| crystal | space group | case | method | theoretical maximum bandgap in the neighbourhood of the Fermi energy [eV] | theoretical E_LUMO − E_HOMO [eV] |
|---|---|---|---|---|---|
| Al2Ga4PAs5 | P3m1, #156 | Ga-site In (site 4 of 4), site fraction 1/12 | HSE06@PBE | 1.440 | 1.440 |
| Al3BN4 | Cmc21, #36 | - | HSE06 | 5.116 | 5.116 |